## HfZrO₄ (space group Pc, #7), vacancy–La defect pair (V_O–La_Hf), polar orthorhombic phase, Hf and Zr in alternate (001) planes, charge -3, on the O site with 2 Hf at 2.04 to 2.13 Å and 1 Zr at 2.17 Å, atom: Hf with 6 O at 2.07 to 2.30 Å, 2.1 Å from the defect
PBEsol ΔSCF on r²SCAN geometries results
remark: such values missed their lab check, which had only other elements; the frozen core may make Hf's shifts 10 to 20% too large
core-level Hf 4f binding-energy shift (relative to the perfect crystal): -1.60 eV